Within DFT (r2SCAN), Y$_{4}$V$_{5}$Ni$_{3}$ (R$\bar{3}$m) is found to have a maximum magnetic moment on an individual atom of 2.05 Bohr magnetons, a magnetic polarization J of 0.08 T and a magnitude of the spin polarisation P at the Fermi energy of 14 %.
Within DFT (r2SCAN), Ba$_{2}$RuO$_{3}$N (Immm) is found to have a crystallographic density D$_{x}$ of 6.86 g/cm³, an energy above the lowest-energy combination of other phases of 100 meV atom⁻¹, a cohesive energy (E$_{coh}$) of 5.22 eV per atom and a DOS(E$_{F}$) of 0.29 per eV per atom.